In(101) on YVO4(110) (zircon structure)
functional: r2SCAN+rVV10
remark: this method failed a lab check: a work of adhesion's change between two substrates
ideal work of separation: 0.44 J/m^2
work of adhesion W_ad (at most 2γ_metal): 0.44 J/m^2
θ_c: 99 deg